Calculated properties

Task: estimate the r2SCAN result for an H atom (neighbours Ga at 1.82 Å (which has 4 O), Ga at 1.85 Å (5 O); nearest O at 2.64 and 2.69 Å) at an O vacancy holding one H (charge 0; as H on metal; the missing O was bonded to 2 Ga; nearest metals Ga at 1.7 Å, Ga at 2.1 Å, Ga at 2.7 Å, Zn at 2.8 Å and Zn at 3.1 Å) in amorphous In-Ga-Zn-O (In:Ga:Zn = 1:4:1) (remark: not checked against measurements; a learned potential made the glass; it may ionize in a larger cell; this form is never the stable one in HSE06).
Answer: isotropic ¹H hyperfine coupling 138 MHz, principal ¹H hyperfine value (smallest in size) 131 MHz, principal ¹H hyperfine value (middle in size) 132 MHz and principal ¹H hyperfine value (largest in size) 151 MHz

Task: estimate the LAK on r²SCAN geometries result for an H atom (neighbours Zn at 1.59 Å (which has 3 O), In at 1.86 Å (4 O); nearest O at 2.27 and 2.51 Å) at an O vacancy with one H 2.9 Å away (charge 0; as H on metal; the missing O was bonded to 3 In and 1 Zn; the metals nearest to the vacant site are In at 2.1 Å, In at 2.2 Å, Zn at 2.3 Å, In at 2.3 Å and In at 3.6 Å) in amorphous In-Ga-Zn-O (In:Ga:Zn = 4:1:1) (remark: not checked against measurements; a learned potential made the glass; it may ionize in a larger cell; this form is never the stable one in HSE06).
Answer: isotropic ¹H hyperfine coupling 25.6 MHz, principal ¹H hyperfine value (smallest in size) 24.4 MHz, principal ¹H hyperfine value (middle in size) 24.7 MHz and principal ¹H hyperfine value (largest in size) 27.7 MHz

Task: estimate the r2SCAN result for an H atom (neighbours Zn at 1.67 Å (which has 3 O), Zn at 1.82 Å (3 O); nearest O at 2.52 and 2.82 Å) at an O vacancy holding one H (charge 0; as H on metal; the missing O was bonded to 1 Ga and 3 Zn; nearest metals Zn at 1.8 Å, Zn at 1.9 Å, Ga at 1.9 Å, Ga at 2.9 Å and Zn at 3.0 Å) in amorphous gallium zinc oxide with an atomic Ga:Zn ratio of 1:1 (remark: not checked against measurements; a learned potential made the glass; it may ionize in a larger cell; this form is never the stable one in HSE06).
Answer: isotropic ¹H hyperfine coupling 170 MHz, principal ¹H hyperfine value (smallest in size) 165 MHz, principal ¹H hyperfine value (middle in size) 167 MHz and principal ¹H hyperfine value (largest in size) 177 MHz

Q: What does HSE06 on r²SCAN geometries give for an H atom (neighbours Ga at 1.67 Å (which has 3 O), Zn at 1.75 Å (3 O); nearest O at 2.79 and 2.94 Å) at an O vacancy holding one H (charge 0; as H on metal; the missing O was bonded to 2 Ga and 1 Zn; nearest metals Ga at 2.0 Å, Zn at 2.0 Å, Ga at 2.1 Å, Ga at 3.4 Å and Zn at 3.9 Å) in amorphous In-Ga-Zn-O (In:Ga:Zn = 1:3:2) (remark: not checked against measurements; a learned potential made the glass; this form is never the stable one in HSE06)?
A: The isotropic ¹H hyperfine coupling is 44.1 MHz, the principal ¹H hyperfine value (smallest in size) is 37.7 MHz, the principal ¹H hyperfine value (middle in size) is 39.2 MHz and the principal ¹H hyperfine value (largest in size) is 55.6 MHz.